DFT results

Crystal	Symmetry	System	observed	Functional	Result
Al2Te3	#9	-	Al2Te3 (hexagonal): density 4.5 g/cm³ (298 K)	DFT (LDA)	ρ 4.814 g/cc; average nearest-neighbour interatomic distance 2.579 Å; unit-cell parameter a 12.42 Å; b 7.151 Å; c 7.871 Å; angle between the a and c axes of the conventional cell 120.5 deg
V4MoN5	#166	-	-	DFT-PBE	ρ 6.790 g/cc; average nearest-neighbour interatomic distance 2.061 Å; unit-cell parameter a 2.926 Å; c 36.60 Å; avg. NN distance at the V site (6 neighbors) 2.062 Å
PbGeO2	#99	-	-	rev-vdW-DF2	ρ 7.841 g/cc; average nearest-neighbour interatomic distance 2.150 Å; unit-cell parameter a 3.782 Å; c 4.616 Å; avg. NN distance at the Pb site (4 neighbors) 2.348 Å
MnPdPt3Ni3	#99	-	-	DFT-PBEsol	ρ 14.79 g/cc; average nearest-neighbour interatomic distance 2.535 Å; unit-cell parameter a 3.785 Å; c 7.233 Å; avg. NN distance at the Pd site (12 neighbors) 2.692 Å
hcp Ta	#194	-	Ta (Im-3m): density 16600 kg/m³ (at STP)	DFT-r2SCAN	ρ 16.20 g/cc; average nearest-neighbour interatomic distance 2.891 Å; unit-cell parameter a 2.891 Å; c 5.123 Å; avg. NN distance at the Ta site (12 neighbors) 2.974 Å
La2NiTiO6	#123	-	-	DFT-PBEsol	ρ 6.927 g/cc; average nearest-neighbour interatomic distance 2.063 Å; unit-cell parameter a 3.878 Å; c 7.658 Å; avg. NN distance at the Ti site (6 neighbors) 1.928 Å
NaCuGa2O4	#187	-	-	DFT-PBEsol	ρ 5.173 g/cc; average nearest-neighbour interatomic distance 1.956 Å; unit-cell parameter a 2.999 Å; c 11.95 Å; avg. NN distance at the Na site (2 neighbors) 2.103 Å
L12 TaIr3	Pm-3m	+2.25% biaxial strain in the (001) plane	unstrained TaIr3 (Pm-3m): density 20.6 g/cm³ (approximate)	DFT-r2SCAN	ρ 20.59 g/cc; average nearest-neighbour interatomic distance 2.767 Å; smallest first-neighbour distance of iridium 2.767 Å; maximum distance from Ir to its first-shell neighbors 2.823 Å; out-of-plane strain normal to (001) -1.845 %